Computed values

Task: estimate the r2SCAN+rVV10 result for the (101) surface of LaCuSb2 (P4/nmm) (ending in Sb over CuSb).
Answer: isotropic surface stress f (tensile positive) 0.9 N/m

Task: estimate the DFT (r2SCAN) result for the (010) surface of Cs5Cd2Tl11 (Amm2) (ending in half a plane of Cs over half a plane of Cs and 2 Tl).
Answer: isotropic surface stress f (tensile positive) 0.2 N/m